DFT results

formula & system & theory & remark & A(⁹¹Zr) principal value (smallest in magnitude) [MHz] & zirconium-91 principal hyperfine coupling (intermediate in magnitude) [MHz] & ⁹¹Zr hyperfine interaction tensor eigenvalue of greatest magnitude [MHz] \\
\hline
2H-AlN & Hf_Al–Zr_Al pair, charge +1, spin 1/2, about C1 symmetry, nucleus: Zr with 4 N at 2.04 to 2.10 Å, part of the defect and with the most spin & hybrid DFT (HSE06) & hardly checked against measurements for such a metal; much of the isotropic part may be the PAW potential's error; the isotropic part is numerically unsure by about 3 MHz; the orbital term is left out, and may be large; the isotropic part lacks core polarization & 3.63 & 20.4 & -69.1 \\
m-ZrO₂ & Mg_Zr–Hᵢ pair, charge 0, spin 1/2, about C1 symmetry, nucleus: Zr with 7 O at 2.05 to 2.31 Å, 2.12 Å from the atom with the most spin & hybrid DFT (HSE06) & this charge is never the stable one; the isotropic part is numerically unsure by about 3 MHz; the isotropic part lacks core polarization & 9.32 & 10.3 & 11.2 \\